We ran r2SCAN on KAuI2 (C2/m, #12) and found that its mean distance d_avg of the 2 nearest atoms from the K site is 3.566 Å.